{"compound": "tetragonal CuSi₂", "space_group": "P4/mmm", "method": "OFR2", "enthalpy of formation [eV atom⁻¹]": 0.30}